DFT results

crystal; symmetry; system; method; remark; result
ZnCu₂Pd; P4/mmm, tetragonal; -; r2SCAN meta-GGA; -; ΔH_f -0.27 eV/atom
La₃₂Sb₃₁; Pm3̄m, cubic; no spin; r2SCAN meta-GGA; -; ΔH_f -1.50 eV/atom
CaBeAlPN4; P31; -; r2SCAN meta-GGA; -; "mass per unit volume 3.36 g/cm³; energy above the lowest-energy combination of other phases 71 meV atom⁻¹; E_coh 5.28 eV/atom"
G-type La₂Si₂O₇; -; -; r2SCAN meta-GGA; -; magnetic moment 0.00 Bohr magnetons per atom
GaCsGe₄Se₁₀; I4̄, tetragonal; -; DD-RSH-CAM with spin-orbit coupling; -; theoretical VBM–CBM gap 3.87 eV
Y10HfN12; I4mm; -; r2SCAN meta-GGA; -; cell volume per atom 14.6 Å³ per atom
Sc6Ni16Si7; Fm-3m; -; r2SCAN meta-GGA; -; cell volume per atom 12.6 Å³ per atom
MoCd₃₀NaTe₂₄Se₈; Cmm2, orthorhombic; -; r²SCAN+rVV10; -; "mass per unit volume 5.67 g/cm³; energy above the lowest-energy combination of other phases 54 meV atom⁻¹; E_coh 2.54 eV/atom; DOS(E_F) 0.00 per eV per atom"
Al₄Ni₁₄Co₂₆PrLiB₁₂; R3m, rhombohedral; -; r2SCAN meta-GGA; -; DOS(E_F) 0.63 per eV per atom
CdMgSi₂As₄; I4̄, tetragonal; interstitial H (Hᵢ); the study of a defect in HSE06 (with r²SCAN+rVV10's lattice and size correction); -; "donor level below the CBM (HSE06) 0.76 eV; acceptor transition level of the defect above the valence band maximum (HSE06) 1.11 eV; depth of the deepest CTL from the closest band edge (HSE06 hybrid functional) 0.76 eV; E_f(H_i⁺, E_F = E_VBM) from HSE06 referenced to H₂(g) 0.75 eV"
Mn11Co3Au6; P4mm; -; r2SCAN meta-GGA; -; ΔH_f -0.22 eV/atom
Ti₂FeCsO₆; Immm, orthorhombic; -; r²SCAN+U; -; "average surface energy of the equilibrium crystal shape 0.55 J/m2; largest {hkl} Wulff area fraction 43 %; flatness of the minimum-surface-energy crystal shape 2.08; degree of elongation of the equilibrium particle shape 1.39; Wadell sphericity of the Wulff polyhedron 0.80; E_form (5 nm NP) -2.657 eV/atom"
SnInPt(331) slab; F4̄3m, cubic; -; r²SCAN+rVV10; -; surface energy σ 1.11 J/m2
AuMgTe₂(101̄5) slab; P3̄m1, trigonal; -; r²SCAN+rVV10; perhaps lowered by a distortion; surface energy σ 0.26 J/m2
V₃GaFe₂O₁₂; Cmcm, orthorhombic; interstitial H (Hᵢ); r²SCAN+U; -; "binding energy for single-H insertion 0.47 eV; ΔV on adding one H atom 4.9 Å3; total magnetic moment of the cell with one extra H atom relative to the pristine cell 1 Bohr magnetons"
Ni₂Mg₃; P4/mbm, tetragonal; -; r2SCAN meta-GGA; -; K_0 74 GPa
Ir9HgSn8Bi2; R-3m; (0001) surface, another cut; r2SCAN meta-GGA; -; surface energy σ 0.28 J/m2
Pa₄CuTl₁₁F₃₂(011) slab; Pm, monoclinic; -; r2SCAN meta-GGA; may be polar; surface energy σ 0.17 J/m2
CaScAl3O7; P21; -; HSE06 hybrid DFT; -; "theoretical minimum direct energy gap 6.05 eV; mass per unit volume 3.16 g/cm³; energy above the lowest-energy combination of other phases 85 meV atom⁻¹"
Zn₃BiO₃F₅; P2₁/m, monoclinic; -; DD-r²SCANH with spin-orbit coupling; -; theoretical VBM–CBM gap 3.03 eV
Pt5Ga3; Cmmm; (021) surface; r2SCAN meta-GGA; perhaps lowered by a distortion; surface energy σ 1.37 J/m2
FeSiAsP; Pnma, orthorhombic; -; r2SCAN meta-GGA; -; cell volume per atom 14.8 Å³ per atom
Co₂Ca₃Ge₃O₁₂; Ia3̄d, cubic; -; r²SCAN+U; -; theoretical VBM–CBM gap 1.83 eV
PbSbTeSeI; R3̄m, rhombohedral; -; HSE06 hybrid DFT; -; theoretical VBM–CBM gap 0.85 eV